First-principles data

1. NiGeTeO6 in P-31c: r2SCAN+U electron band mass 0.35 m0
2. SrMn₂S₄ in Fdd2, #43: r2SCAN electron band mass 0.54 m0
3. K2InGaBr4 in P2/m: r2SCAN+rVV10 electron band mass 0.48 m0
4. RbNaSe3 in Cmc21: r2SCAN+rVV10 electron band mass 0.57 m0
5. CaZnSi₂O₆ in C2/c, #15: r2SCAN electron band mass 0.50 m0
6. defect chalcopyrite CoGa₂S₄: r2SCAN electron band mass 2.70 m0
7. CaMgNp2O8 in Cmmm: r2SCAN electron band mass 5.20 m0
8. Tl2Cr2GeS6 in C2/m: r2SCAN electron band mass 2.10 m0
9. C₄H₆N₆O in Cc, #9: r2SCAN+rVV10 electron band mass 8.70 m0
10. Ag₃(AsF₆)Br₂ in C2/m, #12: r2SCAN electron band mass 0.44 m0
11. Rb₂Cr₄O₁₃ in P2₁/c, #14: r2SCAN electron band mass 21.00 m0
12. Na₃InCl₆ in P3̄1c, #163: r2SCAN+rVV10 electron band mass 0.82 m0